{"compound": "Sb2ScAlO6", "space_group": "R3m", "method": "DFT (LDA)", "remark": "doubtful: it includes the strain energy of another functional's geometry", "mixing energy relative to SbAlO3 and SbScO3 in the R3m structure [meV/atom]": 10.21}